Computed values

When Oᵢ× in monoclinic Ga₂AlAs₃ (space group No. 8) (relative to the pure elements, supercell of 30 atoms) is calculated with DFT-PBEsol, the formation energy E_f is -1.66 eV.